| Formula | Space group | Case | Functional | Strain energy per atom [meV atom⁻¹] | Uniaxial stress (tension positive) [GPa] |
|---|---|---|---|---|---|
| SrBiFeMnO6 | No. 146 | -4.5% uniaxial strain along [0001], other dimensions held | PET-OMat-S (machine-learned potential) | 18.26 | -11.24 |